Calculated properties

Q: What does PBEsol give for Ge3 H3 Lu1 O6 (R3m, #160)?
A: The ΔH_f is -1.44 eV atom⁻¹.